DFT results

gaseous MoCp(allyl), name: (allyl)(cyclopentadienyl)molybdenum | ωB97M-V//ωB97X-D3(BJ) (remark: a ground state's spin is unsure) | singlet energy relative to the triplet (without ZPE) 0.05 eV